Computed values

When ordered Sn0.625Ge0.375 (P-43m, #215) is calculated with DFT (PBE) (remark: doubtful), the density of states within about 0.2 eV of the Fermi level is 0.077 states/eV per atom.